| compound | space group | theory | incompressibility [GPa] |
|---|---|---|---|
| Ni₃Ga₂Ge | P6/mmm | DFT (r2SCAN) | 149 |
| TiTaO₄ | I4₁md | r²SCAN+U | 225 |
| Y₂Mg₂Zn₁₅ | R3̄m | DFT (r2SCAN) | 86 |
| SrPtSb | P6̄m2 | DFT (r2SCAN) | 68 |
| zirconium(II) oxide (ZrO) | Pm3̄m | DFT (r2SCAN) | 188 |
| Co2AlGe | Fm-3m | DFT (r2SCAN) | 197 |
| TiOSe | I4/m | r²SCAN+rVV10 | 90 |
| Zn₂InPSe₂ | R3m | r²SCAN+rVV10 | 67 |
| Zr2Ti2Nb5Pb | P4/mmm | DFT (PBEsol) | 134 |
| BiMg₃₀O₃₂ | P4/mmm | DFT (r2SCAN) | 157 |
| CaSn₂S₄ | Cmmm | r²SCAN+rVV10 | 59 |
| Be₁₅CrO₁₆ | P4̄m2 | r²SCAN+U | 220 |
| LiMgTi₂TaC₂O₃ | P3m1 | DFT (r2SCAN) | 177 |
| Pd2PtCdIn2 | Pmc21 | DFT (r2SCAN) | 138 |
| La₂BiV₃O₁₂ | C2/c | DFT (r2SCAN) | 131 |
| Cs3GeTe3 | C2/c | r²SCAN+rVV10 | 13 |